DFT results

compound & space group & method & result \\
\hline
V4O5F7 & P1 & r2SCAN+U & mean atoms-in-molecules (AIM) basin volume for V 6.8 Å^3; mean atoms-in-molecules (AIM) basin volume for O 14.5 Å^3; mean atoms-in-molecules (AIM) basin volume for F 13.6 Å^3 \\
SrPtAuSb2 & P21/m & r²SCAN & Sb 5p orbital occupancy per atom 3.7; barycentre of the filled part of the Sb 5p band referenced to the Fermi energy -3.59 eV \\
RhV3S6 & P-1 & r²SCAN & plasma frequency 0.28 eV; RMS Fermi velocity 1.26 ×10⁵ m/s; ρ$_{0λ}$ product 879 ×10⁻¹⁶ Ω m²; ω$_{p}$,min 0.22 eV; ω$_{p}$,max 0.33 eV; ρ$_{0λ}$ along the best axis 654 ×10⁻¹⁶ Ω m² \\
Ba$_{2}$PbThO$_{6}$ & P2$_{1}$/c, #14 & r2SCAN shifted to the HSE06 gap & absorption threshold for vertical transitions at α = 1 μm⁻¹ 4.28 eV; computed absorption onset relative to the band gap 0.67 eV; absorption threshold for vertical transitions at α = 10 μm⁻¹ 4.38 eV; direct optical absorption coefficient α at λ = 589 nm 0.00 per μm; theoretical maximum power conversion efficiency of a 0.5 μm thick solar cell from direct absorption 0.0 % \\